crystal	space group	case	functional	remark	result
CdMg3Te4	P-43m	vanadium substitutional on cadmium, ordered alloy	DD-RSH-CAM	this method missed its lab check on levels	zero phonon line (electron capture at charge +1) 2.60 eV; relaxation energy (electron capture at charge +1) 0.40 eV; mean phonon energy (electron capture at charge +1) 24 meV; lower bound on the Huang Rhys factor (electron capture at charge +1) 16.8; classical barrier to nonradiative capture (electron capture at charge +1) 3.02 eV; emission peak if radiative (electron capture at charge +1) 2.20 eV
reaction Rh(cod)(Cp)* + O* → Rh(cyclo[CH2CH2CHCHCH2CHCHCH])(Cp)* + OH* on Rh(211) precovered with 7.9 O per nm²	-	1.78 nm² cell, cod: 1,5-cyclooctadiene	rev-vdW-DF2	this method missed its lab check on clean surfaces' barriers; the surface itself rearranges; the layer rearranges into a higher form than its reference, and a lower one may exist; an adsorbate's ring lies on the surface, and has nearly left its metal; the barrier may be too high, as the path starts above the reactants' lowest state	activation barrier from the separately adsorbed reactants 1.07 eV
polar orthorhombic (Pca21) HfO2 with N on 3.12% of the anion sites and H on 3.12% of the anion sites	-	no applied stress or strain, modeled with a Hf32O60N2H2 cell	DFT (LDA)	-	mean static permittivity (at fixed strain) 20.9; static permittivity along the long axis a (at fixed strain) 19.0; static permittivity along b (at fixed strain) 22.3; static permittivity along the polar axis c (at fixed strain) 21.4
InGaZnO4 (amorphous, quench rate = 3 K/ps)	-	Zn atom (bonded to 5 O; 3.84 Å from the defect) at an O vacancy holding one H (charge -1; as H on metal; the missing O was bonded to 1 In, 1 Ga and 1 Zn; nearest metals Ga at 1.6 Å, In at 1.9 Å, Zn at 1.9 Å, Ga at 3.2 Å and In at 3.5 Å)	HSE06 on r2SCAN geometries	such values missed their lab check; a learned potential made the glass; metals trap two of the electrons, and in HSE06 such forms are almost never as stable as charge +1; includes a lasting rearrangement of the glass	quadrupole coupling C_Q of ⁶⁷Zn -37.1 MHz
gaseous TiCpF3	-	name: (cyclopentadienyl)trifluorotitanium	G0W0@ωB97X-D3(BJ)//ωB97X-D3(BJ)	not checked against measurements	binding energy of occupied level 7 (counted from the highest, with levels of like energy grouped) 15.0 eV; binding energy of occupied level 8 (counted from the highest, with levels of like energy grouped) 15.2 eV; binding energy of occupied level 9 (counted from the highest, with levels of like energy grouped) 15.4 eV; binding energy of occupied level 10 (counted from the highest, with levels of like energy grouped) 18.5 eV; binding energy of occupied level 11 (counted from the highest, with levels of like energy grouped) 19.0 eV; binding energy of occupied level 12 (counted from the highest, with levels of like energy grouped) 23.6 eV
amorphous In-Ga-Zn oxide (In:Ga:Zn = 3:2:1)	-	O atom (bonded to 2 In and 1 Ga; 3.04 Å from the defect) at interstitial H (charge -1; as a hydroxyl; nearest metals Ga at 2.6 Å, Ga at 2.6 Å, In at 2.6 Å, Ga at 2.6 Å and In at 2.7 Å)	DFT-r2SCAN	such values missed their lab check; a learned potential made the glass; it may ionize in a larger cell; metals trap two of the electrons, and in HSE06 such forms are almost never as stable as charge +1	quadrupole coupling C_Q of ¹⁷O 4.94 MHz; field-gradient asymmetry η 0.25
SiO2 on Si0.5Ge0.5(001) strained to Si	-	Si dangling bond (backed by two Si and one Ge, a centre of the Pb family) near the interface, 0.9 Å into the Si0.5Ge0.5 from interface 1, total charge 0, reaction: Si-H → bare Si + H on a nearby anion	DFT-r2SCAN	one path at one site in one model; only H's modes are counted; the same calculation in HSE06 missed its lab check	zero-point correction to the forward barrier (with hydrogen) -0.070 eV; zero-point correction to the forward barrier (with deuterium) -0.050 eV; zero-point correction to the reverse barrier (with hydrogen) -0.144 eV; zero-point correction to the reverse barrier (with deuterium) -0.102 eV; zero-point correction to the reaction energy (with hydrogen) 0.074 eV; zero-point correction to the reaction energy (with deuterium) 0.052 eV
TiN(001)/m-HfO2(010)/TiN(001) stack with 7.5 extra O atoms per nm²	-	O atom (bonded to 1 Al at 1.83 Å and 2 Hf at 2.02 to 2.19 Å; bonded to the added Al; 1.9 Å into the monoclinic HfO2(010) from the electrode's outer plane) at Al on Ti's site (in the electrode's outer plane) in a stack	PBEsol ΔSCF on r2SCAN geometries	atoms' shifts narrowly missed their lab check; one small model of the interface	core-level O 1s binding-energy shift (relative to the same atom without the defect) 0.12 eV; initial-state part of the O 1s shift (relative to the same atom without the defect) -0.37 eV; final-state (screening) part of the O 1s shift (relative to the same atom without the defect) 0.49 eV
amorphous mixed oxide of indium, gallium and zinc in the atomic proportions 4:1:1	-	H atom (of a hydroxyl; nearest O at 0.978 and 2.15 Å; its O has In at 2.15 Å (which has 6 O), In at 2.16 Å (5 O)) at interstitial H (charge -1; as a hydroxyl; nearest metals In at 2.6 Å, In at 2.7 Å, In at 2.8 Å, Zn at 3.2 Å and In at 3.2 Å)	DFT-r2SCAN	such values missed their lab check, which had only other elements; a learned potential made the glass; it may ionize in a larger cell; metals trap two of the electrons, and in HSE06 such forms are almost never as stable as charge +1	quadrupole coupling C_Q of ²H 0.260 MHz; field-gradient asymmetry η 0.04
F-doped 2H-MoS2 (P63/mmc) with 1% of S sites substituted (3.7×10²⁰ cm⁻³)	-	bulk vdW solid, neutral dopant array, undoped-host lattice parameters from r2SCAN+rVV10, site point group m, SOC off	r2SCAN on r2SCAN+rVV10 geometries	not checked against measurements; another form is close in energy, and other methods may prefer it; other states lie between the host-like edges	calculated change in the band gap on doping (between the host-like band edges) -0.004 eV
monoclinic HfO2	-	point defect As_O, 4e site, 3 Hf + 1 O neighbors, mean distance 2.19 Å	r2SCAN with HSE06 band edges	an unsure finite-size correction; the host's gap may be too narrow; this method missed its lab check	transition level above valence band (+7/+5) 0.90 eV; transition level below conduction band (+7/+5) 4.78 eV
an extra Ta atom in hydrogenated amorphous silicon carbonitride (SiCN:H) with 39% H	-	charge +2, mean over cells' lowest sites	DFT-r2SCAN	this method missed its lab check; the glass is a bond-switching model	distance from Ta to its nearest atom 1.85 Å
gas-phase oxidative addition Ru(chd)(CO)2 + HBr → RuH(chd)Br(CO)2	-	chd: 1,3-cyclohexadiene	ωB97X-D3(BJ)	-	Hirshfeld charge on the Ru in the first reactant 0.30 e; Br-H distance (reacting bond in the second reactant) 1.42 Å; Br-H Mayer bond order (reacting bond in the second reactant) 0.99; Hirshfeld charge on the Br in the second reactant -0.10 e
zinc-blende InP	F-43m	O on P's site next to S on P's site, charge +1, spin 1/2, about Cs symmetry, nucleus: In with 4 P at 2.55 to 2.58 Å, 4.39 Å from the atom with the most spin, mean of 2 alike	DFT-HSE06	this charge is never the stable one; the isotropic part lacks core polarization	isotropic ¹¹⁵In hyperfine coupling a 105 MHz; axial ¹¹⁵In hyperfine coupling b (A∥ = a + 2b) 4.50 MHz
reaction MoH2Cp2* → MoH2(cyclo[CCHCHCHCH])(Cp)* + H* on Si-terminated tetragonal MoSi2(112) precovered with 19.4 Mo per nm²	-	cell cross-section 1.65 nm^2	r2SCAN+rVV10//rev-vdW-DF2	the same calculation in rev-vdW-DF2 missed its lab check on clean surfaces' barriers	energy of the transition state relative to the gas-phase reactant -4.47 eV
a 2-atom Fe cluster on monolayer h-BN	-	unreacted with the surface	r2SCAN+rVV10	this method missed its lab check	energy of the heaped or upright form less the flat-lying form -0.07 eV
MgSe4Zn3	P-43m	point defect Ir_Zn, ordered alloy	DFT-r2SCAN	-	distance from the Ir atom to its nearest neighbour, Se (charge -1) 2.46 Å; displacement of the Ir atom from the lattice site (charge -1) 0.39 Å
amorphous gallium zinc oxide with an atomic Ga:Zn ratio of 1:5	-	Zn atom (bonded to 4 O at 1.87 to 2.27 Å), quenched structure 7, no defects	DFT-r2SCAN	such values missed their lab check; a learned potential made the glass	quadrupole coupling C_Q of ⁶⁷Zn 39.1 MHz; field-gradient asymmetry η 0.62
C substituting for Si at the coincidence interface of tetragonal MoSi2(110) with O-terminated α-quartz SiO2(0001)	-	solute replacing Si, d = 1.3 Å from the interface plane, solute density 1/1.59 nm⁻², coincidence cell 9:7, twist 19°, ε(SiO2) = 4.4%, 4%	DFT-r2SCAN	not checked against measurements; an idealized interface, with no sites tried inside the SiO2; the partner has distorted	segregation energy from a substitutional site in bulk MoSi2 (negative if bound) -2.23 eV
hydrogenated amorphous silicon carbide (SiC:H) with 42% H (modelled as Si40C44H60)	-	reaction Si-CH3 + H2S → Si-SH + CH4 of one molecule with one Si-CH3 bond, at one 1.86 Å bond picked as typical, with the attacked Si bonded to 4 C, and the leaving C to 3 H and 1 Si at angles of 107°, 113° and 114° to the bond, in the product	r2SCAN+rVV10	the glass is a bond-switching model	distance from the attacked Si to the molecule's S 2.13 Å
hydroxylated wurtzite ZnO(0001), with 5.6 bridging OH per nm²	-	C atom (bonded to H and 2 C; one of 3 alike) of intact adsorbed pyridine, coverage 0.92 per nm²	r2SCAN ΔSCF on r2SCAN+rVV10 geometries	not checked against measurements; the slab has an unscreened polarization field; a bond of the surface opens	initial-state part of the C 1s shift (relative to C bonded to H and 2 C in gaseous pyridine, a mean over 3 such atoms) 0.12 eV
hydrogen-terminated InN(000-1) surface	-	reaction GaCl(g) → GaCl* (adsorption of a growth species), H adatoms at 0.75 per surface atom, 1.30 nm² cell	RPBE//r2SCAN+rVV10	not checked against measurements	adsorption energy (negative if bound) -0.81 eV
gas-phase conversion of Hf(NH2)2Cl2 to Hf(NH2)3Cl via protonolysis by NH3 with release of HCl	-	-	PBE0-D3(BJ)//ωB97X-D3(BJ)	the same calculation in ωB97M-V missed its lab check on transition metals' reaction enthalpies	reaction enthalpy at 298 K 95.3 kJ/mol
pristine RuO2(110)	-	ordered monolayer of the phosphonic acid C6H7O3P (R-PO(OH)2 → RPO3H* + H*, R = phenyl, H* on a surface anion), Γ = 5.1 molecules nm⁻², 2/cell	optB88-vdW on rev-vdW-DF2 geometries	not checked against measurements; r2SCAN+rVV10's magnetism here may be an artefact; not every molecule is bonded to the surface; protons moved, so the layer isn't quite the equation's product; without spin, though the layer may be magnetic	reaction energy per molecule (from the uncoated surface and the gas, negative if favourable) -2.79 eV